Computed values

## monoclinic Hf₂Ti₄In₃ (C2/m), (100) surface plane, 6.9 Å slab
r2SCAN+D3(BJ) results
surface energy per unit area: 2.04 J/m²